Simulation summary

With DFT (PBEsol), we obtain for ordered Mg0.5Zn0.25Hg0.25Se (Cm, #8) ([100] axis strained uniaxially by +1%) a mean atomic volume of 25.9 Å3/atom. Calculations on YNiGe2 (Cmcm, #63) ((010)-plane biaxial strain: +1%) with DFT (r2SCAN) yield a mean atomic volume of 17.7 Å3/atom.